Within rev-vdW-DF2, the band of the Ge-H stretch of GeH bonded to three Si (one mode per cell) at the reacting site after the step H2O(g) → OH* + H* (at the two atoms of one dimer (bare Si and bare Ge)) on clean (2 × 1) Si(001) surface (cell covering 2.4 square nanometres) (remark: the product may have lower forms) is found to have a mean length of the bonds involved in the stretch of 1.552 Å.
The band of the Si-O stretch of OH bonded to Si (mixed with the motion of the slab's own bonds; bend of OH bonded to Si; 5 modes per cell) at the reacting site before the step O-Hf(C5H5)(OH)2* + H2O → O-Hf(OH)3* + CpH (earlier: HfCp(NMe2)3 binds at O-H and loses NMe2 as HNMe2, then H2O replaces the grafted group's NMe2 with OH, releasing HNMe2 (twice)) on α-cristobalite SiO₂(101) with a single-silanol density of 4.9 nm⁻² (cell covering 1.6 square nanometres) was studied in r2SCAN+rVV10, where its mean length of the bonds involved in the stretch equals 1.624 Å, its bond-parallel Cartesian force constant k∥ between the two bonded atoms equals 26.9 eV/Å² and its contribution of the assigned motion to the band equals 62 %.
Within r2SCAN+rVV10, the band of the C-H stretch of CH bonded to two C and Ru (5 modes per cell) at the reacting site after the step O-H* + RuCp2 → O-Ru(C5H5)* + CpH on hydroxylated alpha-Al₂O₃ (0001) carrying 15.3 × 10¹⁴ bridging OH/cm² (cell covering 1.4 square nanometres) (remark: the product may have lower forms) is found to have a mean length of the bonds involved in the stretch of 1.082 Å and a bond-parallel Cartesian force constant k∥ between the two bonded atoms of 33.2 eV/Å².
The band of the Si-O stretch of O bonded to Hf and Si (one mode per cell) at the reacting site after the step O-H* + SiMe3Cl → O-SiMe3* + HCl on hydroxylated monoclinic HfO2(-111), with 2.3 terminal OH and 2.3 bridging OH per nm² (1.3 nm² cell) was studied in r2SCAN+rVV10 (remark: the product may have lower forms), where its mean length of the bonds involved in the stretch equals 1.636 Å, its bond-parallel Cartesian force constant k∥ between the two bonded atoms equals 24.1 eV/Å² and its contribution of the assigned motion to the band equals 58 %.
Within rev-vdW-DF2, the band of the symmetric Al-N stretch of N bonded to two Al and two C (mixed with the motion of the slab's own bonds; one mode per cell) at the reacting site after the step SiMe3* → SiMe2* + Me* (earlier: SiMe3(NMe2) dissociates at its bond to NMe2) on bare Al(111) (1.1 nm² cell) (remark: the product may have lower forms) is found to have a mean length of the bonds involved in the stretch of 2.009 Å.
Within r2SCAN+rVV10, the band of the Si-N stretch of NH2 bonded to Si (mixed with the motion of the slab's own bonds; the lower in wavenumber of 2 such; one mode per cell) at the reacting site after the step N-H* + Hf(NEtMe)4 → N-Hf(NEtMe)3* + HNEtMe on β-Si3N4(0001) with 6.0 NH2 and 6.0 NH per nm² (1.5 nm² cell) (remark: the product may have lower forms) is found to have a mean length of the bonds involved in the stretch of 1.744 Å and a bond-parallel Cartesian force constant k∥ between the two bonded atoms of 18.4 eV/Å².
The band of the symmetric Si-C stretch of CH3 bonded to Si (one mode per cell) at the reacting site after the step SiMe3* → SiMe2* + Me* (earlier: SiMe3(NMe2) dissociates at its bond to NMe2) on bare Ir(111) (1.0 nm² cell) was studied in rev-vdW-DF2 (remark: the product may have lower forms), where its mean length of the bonds involved in the stretch equals 1.895 Å.
Within r2SCAN+rVV10, the band of the O-C stretch of CH bonded to two C and O (mixed with the C-C stretch of CH3 bonded to C; one mode per cell) at the reacting site before the step O-AlMe(OiPr)* + H2O → O-Al(OH)(OiPr)* + CH4 (earlier: AlMe2(OiPr) monomer binds at O-H and loses Me as CH4) on amorphous InGaZnO₄ with a surface OH density of 6.9 nm⁻² (cell covering 1.2 square nanometres) (remark: one small patch, and a learned potential made the glass) is found to have a mean length of the bonds involved in the stretch of 1.456 Å, a bond-parallel Cartesian force constant k∥ between the two bonded atoms of 14.2 eV/Å² and a contribution of the assigned motion to the band of 50 %.
The band of the symmetric Ru-N stretch of N bonded to two C and two Ru (mixed with the motion of the slab's own bonds; one mode per cell) at the reacting site after the step SiMe3* → SiMe2* + Me* (earlier: SiMe3(NMe2) dissociates at its bond to NMe2) on clean Ru(0001) surface (cell covering 1.0 square nanometres) was studied in PBEsol (remark: the product may have lower forms), where its mean length of the bonds involved in the stretch equals 2.122 Å.
Within rev-vdW-DF2, the band of the S-C stretch of CH2 bonded to C and S (one mode per cell) at the reacting site after the step EtSH → SEt* + H* (EtSH dissociates at a bond to H) on bare Cu(111) (0.9 nm² cell) (remark: the product may have lower forms) is found to have a mean length of the bonds involved in the stretch of 1.866 Å.
Within r2SCAN+rVV10, the band of the Ga-N stretch of N bonded to two C and Ga (mixed with the antisymmetric Ga-N stretch of N bonded to three Ga and Si; one mode per cell) at the reacting site after the step SiMe3(NMe2) → SiMe3* + NMe2* on clean GaN(101̄0) slab (cell covering 1.0 square nanometres) (remark: the product may have lower forms) is found to have a mean length of the bonds involved in the stretch of 1.871 Å, a bond-parallel Cartesian force constant k∥ between the two bonded atoms of 14.3 eV/Å² and a contribution of the assigned motion to the band of 37 %.
The band of the C-H stretch of CH bonded to two C and Mo (one mode per cell) at the reacting site before the step C5H5* + H* → CpH (earlier: CpH dissociates at a bond to H) on clean Mo(110) surface (cell covering 1.1 square nanometres) was studied in r2SCAN+rVV10, where its mean length of the bonds involved in the stretch equals 1.082 Å and its bond-parallel Cartesian force constant k∥ between the two bonded atoms equals 33.5 eV/Å².
The band of the Ge-H stretch of GeH bonded to three Ge (the higher in wavenumber of 2 such; 2 modes per cell) at the reacting site after the step Ge-H* + SiMe3(NMe2) → Ge-SiMe3* + HNMe2 on H–Ge(111) (one Ge–H bond per surface Ge) (cell covering 1.2 square nanometres) was studied in rev-vdW-DF2 (remark: the product may have lower forms), where its mean length of the bonds involved in the stretch equals 1.557 Å.
Within PBEsol, the band of the C-H stretch of CH3 bonded to N (mixed with the symmetric C-H stretch of CH3 bonded to Si; the higher in wavenumber of 2 such; one mode per cell) at the reacting site after the step SiMe3(NMe2) → SiMe3* + NMe2* on W(110)-(2×1)-O surface, 0.5 ML O in threefold hollows (cell covering 1.1 square nanometres) (remark: the product may have lower forms) is found to have a mean length of the bonds involved in the stretch of 1.108 Å.
Within PBEsol, the band of the symmetric Si-C stretch of CH3 bonded to Si (mixed with the antisymmetric Al-N stretch of N bonded to three Al and Si; the lower in wavenumber of 2 such; one mode per cell) at the reacting site after the step SiMe3(NMe2) → SiMe3* + NMe2* on bare AlN(10-10) (0.9 nm² cell) (remark: the product may have lower forms) is found to have a mean length of the bonds involved in the stretch of 1.870 Å.
The band of the C-H stretch of CH3 bonded to N (the higher in wavenumber of 2 such; one mode per cell) at the reacting site after the step SiMe3(NMe2) → SiMe3* + NMe2* on clean InP(110) slab (cell covering 1.5 square nanometres) was studied in r2SCAN+rVV10 (remark: the product may have lower forms), where its mean length of the bonds involved in the stretch equals 1.103 Å and its bond-parallel Cartesian force constant k∥ between the two bonded atoms equals 27.0 eV/Å².